Computed values

Formula	Case	Theory	Remark	Isotropic In-115 hyperfine coupling of the atom with the most spin (charge state +1) [MHz]
oxygen vacancy near the a-Al2O3/a-In3GaZn2O8 interface	1.4 Å into the amorphous In3GaZn2O8 from interface 2, at a site bonded to 1 Ga + 2 In + 1 Zn	HSE06	one site in one model; this method missed its lab check	5701.8
oxygen vacancy near the a-HfO2/a-InGaZn4O7 interface	5.5 Å into the amorphous InGaZn4O7 from interface 1, at a site bonded to 1 In + 3 Zn	HSE06	one site in one model; this method missed its lab check	3123.6
an O vacancy near the interface of amorphous SiO2 on amorphous InGaZnO4 (model 2)	3.4 Å into the amorphous InGaZnO4 from interface 2, at a site bonded to 1 Ga + 1 In + 1 Zn	HSE06	one site in one model; this method missed its lab check	6282.5
oxygen vacancy near the a-HfO2/a-In3GaZn2O8 interface	2.5 Å into the amorphous In3GaZn2O8 from interface 1, at a site bonded to 3 In + 1 Zn	HSE06	one site in one model; this method missed its lab check	3244.2